DFT results

Task: estimate the DFT-r2SCAN result for a (110)-oriented surface of Ca-Ni-Al compound CaNi₂Al (Fm3̄m) (spin-restricted).
Answer: surface energy 0.58 J/m²

Task: estimate the r2SCAN+rVV10 result for a (010)-oriented surface of silver cadmium gallium telluride AgCdGaTe₃ (Cm).
Answer: surface energy 0.35 J/m²